Simulation summary

1. 4H-SiC, complex formed by the C self-interstitial and a C-on-Si antisite, 4H polytype, charge -1, spin 1/2, on the quasi-cubic site of Si, about Cs symmetry, nucleus: Si with 4 C at 1.83 to 1.89 Å, 2.67 Å from the atom with the most spin, mean of 2 alike: r2SCAN on HSE06 geometries net spin on the atom (in its Voronoi cell) 0.031 electrons
2. monoclinic HfO2 [P21/c], Ag on Hf's site, charge -2, spin 1/2, about C1 symmetry, nucleus: Ag with 4 O at 2.06 to 2.23 Å, part of the defect and with the most spin: DD-PBE0 on HSE06 geometries net spin on the atom (in its Voronoi cell) 0.526 electrons